First-principles data

PBE0-D3(BJ)//ωB97X-D3(BJ) run on IF5 + F channel of gas-phase IF6 dissociation (remark: not checked against measurements) finished: bond cleavage energy at 0 K = 1.14 eV
r2SCAN ΔSCF on HSE06 geometries run on SiO2 on the polar faces of 4H-SiC (model 4), C atom (bonded to 1 C at 1.65 Å and 3 Si at 1.89 to 1.94 Å; 1.1 Å from the defect's centre; 1.3 Å into the 4H-SiC from the interface at the Si face (0001) of 4H-SiC) at a regular C-C bond with added H (charge +1; 0.2 Å into the 4H-SiC from the interface at the Si face (0001) of 4H-SiC) in a stack (remark: atoms' shifts narrowly missed their lab check; one small model of the interface; the passivant doesn't stay bonded at the defect) finished: C 1s CLS vs. the same atom with the defect absent = 0.64 eV
transition-state theory on PBE0-D3(BJ) run on gas-phase reaction SiMe3(OMe) + H2O → SiMe3(OH) + MeOH (remark: not checked against measurements; the barrier from the reactants' complex may be much higher) finished: log10 of the pseudo-first-order rate coefficient (s⁻¹) at 200 °C under 100 Pa of the co-reactant = -11.3, log10 of the pseudo-first-order rate coefficient (s⁻¹) at 300 °C under 100 Pa of the co-reactant = -9.0, log10 of the pseudo-first-order rate coefficient (s⁻¹) at 400 °C under 100 Pa of the co-reactant = -7.4
rev-vdW-DF2 run on adsorbate-free Mo(110) surface, ordered monolayer of the thiol C12H26S (R-SH → RS* + ½ H2, R = dodecyl), 1-molecule cell, 4.77 molecules/nm² (remark: this kind of calculation missed its lab check; such tilts were far too large) finished: tilt angle of the tails relative to the surface normal = 34 degrees